## bare monoclinic HfO2(-111), O atom (in ClOS; bonded to S, and to Hf of the surface) of reacted SOCl2 (split into ClOS (on Hf and O) and Cl (on Hf)), coverage 0.76 per nm²
PBEsol ΔSCF on r²SCAN+rVV10 geometries results
remark: its lab check passed, but had no case like this; other products may be lower
O 1s core ionization energy (relative to the vacuum level of the surface with no adsorbate, calibrated using one experimental peak): 537.80 eV
O 1s relative binding energy (substrate line set to zero): 2.15 eV